At the HSE06+BSE level, GaHgInF6 in P312, No. 149 shows a median optical transition energy of 4.953 eV.
At the rSCAN level, SnRaLiNaSe4 in I-4, No. 82 (-2.4% biaxial strain in the (001) plane) shows a median optical transition energy of 5.780 eV, an E(ε) − E(0) of 6.891 meV atom⁻¹ and an avg. in-plane stress (+ = tension) of -1.593 GPa.
At the LAK level, β-PbO shows a median optical transition energy of 5.312 eV.
According to DSH, Na2TeF6 in P-31c, No. 163 has a median optical transition energy of 12.76 eV.